Calculated properties

Task: estimate the r²SCAN+rVV10 result for pseudomorphic Nb on Ir(100).
Answer: biaxial misfit strain relative to the film's own bcc (100) plane (tensile positive) -17.7 % and in-plane misfit strain with respect to fcc (100) of the same atomic volume (positive in tension) -7.6 %

Task: estimate the RPBE-D3//r²SCAN+rVV10 result for AsH3 adsorbed on fluorinated monoclinic HfO2(-111), with 18.3 F per nm² (coverage 0.76 per nm², intact) (remark: not checked against measurements; the surface is metastable, as it has a lower form; a bond of the surface opens).
Answer: adsorption energy, defined as E(adsorbate/surface) − E(surface) − E(free adsorbate) -0.31 eV

Task: estimate the LAK on r²SCAN geometries result for an O atom (bonded to 1 In and 2 Zn; to 2 In and 2 Zn without the defect; 2.67 Å from the defect) at an O vacancy holding one H (charge +1; as H on metal; the missing O was bonded to 3 In and 1 Zn; nearest metals Zn at 1.7 Å, In at 2.2 Å, In at 2.5 Å, In at 2.6 Å and In at 3.4 Å) in amorphous oxide with a metal composition of In:Ga:Zn = 3:1:2 (remark: such values missed their lab check; a learned potential made the glass; includes a lasting rearrangement of the glass; the sign means little, as η is near 1).
Answer: ¹⁷O quadrupole coupling C_Q (eQV_zz/h) -4.12 MHz

Q: What does r²SCAN + T-matrix and Boltzmann transport give for fluorine on the phosphorus site in cubic aluminum phosphide (q = 0, F displaced into an interstitial–vacancy-like geometry, n$_{def}$ = 1 × 10²⁰ cm⁻³) (remark: this method missed its lab check)?
A: The κ$_L$ (300 K, defect mass perturbation only) is 97.8 W/m-K and the LTC at room temperature with the defect modelled solely by changes in interatomic force constants is 41.5 W/m-K.

Task: estimate the ωB97X-D3(BJ) result for gaseous TiF4(NHMe2)⁺ (doublet, in loosely held pieces, cation of: (dimethylamine)tetrafluorotitanium).
Answer: minimum Ti-F distance 1.729 Å and Ti-N internuclear distance 4.591 Å

Q: What does r²SCAN-D4//ωB97X-D3(BJ) give for the gas-phase dissociative ionization e⁻ + H2NCH2CH2NH2 → NH2CH2CH2 + NH2⁺ + 2 e⁻ (parent molecule: ethylenediamine)?
A: The E$_{th}$ (thermochemical, 0 K) is 14.38 eV.

Q: What does a collision-limit estimate on PBE0-D3(BJ) give for the gas-phase reaction YCp2F → YCp2 + F (remark: not checked against measurements)?
A: The log10(k∞,max/s⁻¹) at 200 °C is -54.6, the log10(k∞,max/s⁻¹) at 300 °C is -42.2 and the log10(k∞,max/s⁻¹) at 400 °C is -33.5.

Q: What does r²SCAN on HSE06 geometries give for a defect pair of zinc at a substitutional site and carbon at an interstitial site in Si (silicon) (charge -1, spin 1/2, about C2v symmetry, nucleus: Si with 4 Si at 2.33 to 2.36 Å, 3.19 Å from the atom with the most spin, mean of 4 alike) (remark: a lower, rearranged state exists; the isotropic part lacks core polarization)?
A: The isotropic hyperfine constant a(²⁹Si) is -38.6 MHz and the anisotropic part b of the silicon-29 hyperfine interaction (where A∥ = a + 2b) is -3.26 MHz.

Q: What does scalar-relativistic r²SCAN give for the isolated neutral Br–Ir diatomic system (lowest electronic state found, unrestricted calculation)?
A: The excess of α over β electrons at an interatomic distance of 0.35 Å is 0.00, the excess of α over β electrons at an interatomic distance of 0.4 Å is 0.00, the excess of α over β electrons at an interatomic distance of 0.45 Å is 0.00, the excess of α over β electrons at an interatomic distance of 0.5 Å is 0.00, the excess of α over β electrons at an interatomic distance of 0.6 Å is 0.00 and the excess of α over β electrons at an interatomic distance of 0.7 Å is 0.00.

Q: What does PW6B95-D3(BJ)//ωB97X-D3(BJ) give for a ligand-exchange intermediate for MoO$_2$I$_2$(g) + BH$_3$(g) → MoH(O)$_2$I(g) + BH$_2$I(g) (singlet, both breaking and forming bonds present) (remark: not checked against measurements)?
A: The H − H(separated reactants) at 298 K is -61.4 kJ/mol.

Q: What does scalar-relativistic PBE0 give for the isolated neutral Al–Co diatomic system (lowest electronic state found, unrestricted calculation) (remark: unlike r2SCAN's)?
A: The excess of α over β electrons at an interatomic distance of 1.3 Å is 2.

Task: estimate the r²SCAN+rVV10 result for a surface Zr atom (bonded to 6 O, and to O of the adsorbate; 1.6 Å below the adsorbate-free surface's top heavy atom; one of 2 alike) beside intact adsorbed HCOOH on hydroxyl-covered monoclinic ZrO$_2$(-111) with a bridging OH density of 4.5 × 10¹⁴ cm⁻² (coverage 0.75 × 10¹⁴ cm⁻²) (remark: at best metastable, as a reacted form is lower; a bond of the surface opens).
Answer: distance from Zr to its nearest bonded O neighbour 2.00 Å, longest Zr-O bond distance 2.32 Å and Zr–O bond length to the adsorbate 2.75 Å